Computed values

Task: estimate the r2SCAN result for YAgTe2 (P2/m).
Answer: CBM effective mass 0.39 m_0

Q: What does PBEsol give for FrNaHgS2 (I-4m2)?
A: The CBM effective mass is 0.15 m_0.